Simulation summary

formula; space group; system; functional; remark; result
monoclinic ZrO2; P21/c; Ti on Zr's site next to a vacancy of O, charge +1, spin 1/2, on the O site with 3 Zr at a mean 2.09 Å, about C1 symmetry, nucleus: O with 1 Ti at 2.09 Å and 3 Zr at 2.16 to 2.30 Å, 2.09 Å from the atom with the most spin; r2SCAN on HSE06 geometries; -; "CQ(¹⁷O) 1.21 MHz; ∫(ρ↑ − ρ↓) dV over the atom's Voronoi cell 0.007 electrons"
amorphous Ga-Zn oxide (Ga:Zn = 1:5); -; O atom (bonded to 1 Ga and 2 Zn at 1.82 to 2.04 Å), defect-free, quenched sample 3; HSE06 on r2SCAN geometries; "such values missed their lab check; a learned potential made the glass; the sign means little, as η is near 1"; ¹⁷O C_Q 4.80 MHz
Al(CH3)3* + RhCl(CO)2* → Al(CH3)3Cl* + Rh(CO)2* on Rh(100); -; -; harmonic transition-state theory on r2SCAN+rVV10//rev-vdW-DF2; "the same calculation in rev-vdW-DF2 missed its lab check on barriers; DFT didn't follow the whole path"; "log10 of the forward rate constant in site⁻¹ s⁻¹ at 200 °C and unit coverages 1.9; log10 of the forward rate constant in site⁻¹ s⁻¹ at 300 °C and unit coverages 4.3; log10 of the forward rate constant in site⁻¹ s⁻¹ at 400 °C and unit coverages 6.0; log10 kb (s⁻¹ per site, unit coverages) at 300 °C 13.1"
MgZnO2 (Pmc21) with 6.25% of the O sites occupied by F (2.6×10²¹ cm⁻³); -; ordered alloy, periodic array of neutral dopants, site beside 2 Mg and 2 Zn, at the undoped r2SCAN lattice, site symmetry m, no spin-orbit coupling; LAK on r2SCAN geometries; "not checked against measurements; another form is close in energy, and other methods may prefer it"; "ΔE_VBM (doped minus undoped, host cores aligned) -0.116 eV; spectral weight retained by the valence band edge 86 %; proportion of the VBM wavefunction residing on F 0.1 %; dopant-induced CB edge shift (host-core reference) -0.228 eV; spectral weight retained by the conduction band edge 97 %; F character of the CBM 2.1 %"
lone iron adatom on otherwise adsorbate-free β-Si3N4(0001); -; -; r2SCAN+rVV10; the surface is metastable, as it has a lower form; "shortest distance to an N atom at the most stable adsorption site 1.98 angstrom; height above the topmost atom of the clean surface at the most stable adsorption site 0.09 angstrom; Bader charge in the most favourable adsorption site 0.99 e; abs(ms) of the adatom from Hirshfeld partitioning, lowest-energy adsorption site 3.06 μ_B"
the reaction BH3* → BH2* + H* on Ru(10-15) precovered with 1.8 acac per nm²; -; 1.69 nm² cell, acac: acetylacetonate; RPBE//rev-vdW-DF2; not checked against measurements; ΔE of reaction with adsorbates at infinite separation -0.42 eV
hexagonal La2O3; -; nickel dopant on a lanthanum site (Ni_La), net spin moment: 6 μB for charge +3, 5 μB for charge +2; HISS; "the same atoms are lower as another defect; the spin is unsure; such values missed their lab check"; "Franck–Condon relaxation energy in charge state +3 after a vertical transition from charge state +2 1.11 eV; SHR in charge state +3, from the geometry of charge state +2 40; accepting-mode phonon energy ħΩ for charge state +3, along the +3/+2 configuration coordinate 23 meV; Franck–Condon relaxation energy in charge state +2 after a vertical transition from charge state +3 1.22 eV; SHR in charge state +2, from the geometry of charge state +3 41; accepting-mode phonon energy ħΩ for charge state +2, along the +3/+2 configuration coordinate 25 meV"
VSi2; P6_222; C40 crystal, stretched in the [0001] direction, cell otherwise free to relax; r2SCAN; run without spin, though a magnetic state lies lower at the highest stress; "spacing of the Si-Si neighbours stretched most by the load at 0% strain in tension 2.464 angstrom; spacing of the Si-Si neighbours stretched most by the load at 1% strain in tension 2.481 angstrom; spacing of the Si-Si neighbours stretched most by the load at 2.5% strain in tension 2.507 angstrom; spacing of the Si-Si neighbours stretched most by the load at 5% strain in tension 2.552 angstrom; spacing of the Si-Si neighbours stretched most by the load at 7.5% strain in tension 2.596 angstrom; spacing of the Si-Si neighbours stretched most by the load at 10% strain in tension 2.641 angstrom"
pristine GaN(10-10); -; ordered monolayer of the carboxylic acid C11H5F17O2 (R-COOH → RCOO* + H*, R = 1H,1H,2H,2H-perfluorodecyl, H* on a surface anion), 1-molecule cell, 2.03 molecules/nm²; BEEF-vdW on rev-vdW-DF2 geometries; not checked against measurements; monolayer formation energy per molecule from the uncoated substrate and the vapor (negative values favorable) -3.92 eV
the reaction Si3H8* → SiH3SiH2SiH2* + H* on Si-terminated tetragonal MoSi2(112) precovered with 9.7 CO per nm²; -; 1.24 nm² cell; harmonic transition-state theory on optB88-vdW//rev-vdW-DF2; "the same calculation in rev-vdW-DF2 missed its lab check on clean surfaces' barriers; the layer has a lower arrangement that the search missed; the surface itself rearranges; counts from the reactant's rearranged layer; the top may be too high, as its layer is in a higher form than the reactant's; may include a further rebuilding of the surface; any barrier to entering the layer is left out"; log10(sr) at 300 °C, with sr the reactive sticking coefficient without blocking by the layer -14.8
sinoite (Si2N2O); -; nickel dopant on a silicon site (Ni_Si), net spin moment: 3 μB for charge -1, 2 μB for charge -2; HISS; such values missed their lab check; "Eem for electron capture at q = -1 (vertical, if radiative) 2.90 eV; vertical electron photoionization energy of the defect in charge state -2 4.78 eV; vertical emission energy for recombination of a valence band hole with the defect in charge state -2 2.65 eV; vertical absorption energy for exciting a valence band electron to the defect at charge -1 4.53 eV"
gaseous Mg(O2CH)2; -; name: bis(formato)magnesium; G0W0@ωB97X-D3(BJ)//ωB97X-D3(BJ); not checked against measurements; "EB of occupied level 2 (numbered from the HOMO, degenerate levels grouped) 12.4 eV; EB of occupied level 3 (numbered from the HOMO, degenerate levels grouped) 13.1 eV; EB of occupied level 4 (numbered from the HOMO, degenerate levels grouped) 15.8 eV; EB of occupied level 5 (numbered from the HOMO, degenerate levels grouped) 16.6 eV; EB of occupied level 6 (numbered from the HOMO, degenerate levels grouped) 17.5 eV; EB of occupied level 7 (numbered from the HOMO, degenerate levels grouped) 20.8 eV"
am-InGaZnO4; -; "Zn atom (bonded to 5 O; 2.41 Å from the defect) at an O vacancy with one H 2.4 Å away (charge -1; as H on metal; the missing O was bonded to 3 In and 1 Ga; the metals nearest to the vacant site are Ga at 1.4 Å, In at 1.9 Å, In at 2.1 Å, In at 2.5 Å and Ga at 3.4 Å)"; r2SCAN; "not checked against measurements; a learned potential made the glass; it may ionize in a larger cell; metals trap two of the electrons, and in HSE06 such forms are almost never as stable as charge +1; without the cell's charged background, about 0.2 eV higher per unit of positive charge; with the core hole its sign may differ"; "initial-state Zn 1s core-level shift (CLS) from the mean Zn binding energy in the defect-free film 0.16 eV; initial-state chemical shift of the Zn 1s XPS binding energy from the same atom's defect-free value -0.09 eV"
bare (110)-oriented tungsten surface; -; ordered monolayer of C6H6O (R-OH → RO* + ½ H2, R = phenyl), 1-molecule cell, 3.54 molecules/nm²; optB88-vdW on rev-vdW-DF2 geometries; "not checked against measurements; noisy by about 0.05 eV"; work function Φ of the uncoated substrate 5.05 eV
amorphous In-Zn-O with In:Zn = 5:1; -; "In atom (bonded to 5 O; 3.52 Å from the defect) at interstitial H (charge +1; as a hydroxyl; nearest metals Zn at 2.4 Å, In at 2.6 Å, Zn at 2.7 Å, In at 2.7 Å and In at 2.8 Å)"; LAK on r2SCAN geometries; "such values missed their lab check, which had only other elements; a learned potential made the glass"; ¹¹⁵In quadrupole coupling C_Q (eQV_zz/h) -173 MHz
an adlayer of MoCp on Si-terminated Mo5Si3(110); -; 1.68 nm² cell; optB88-vdW//rev-vdW-DF2; "not checked against measurements; at best metastable in rev-vdW-DF2; a forced packing, past saturation"; ΔEf per adsorbate at 5.4 nm^-2 vs. Mo(s), CH4(g), H2(g), mean 5.73 eV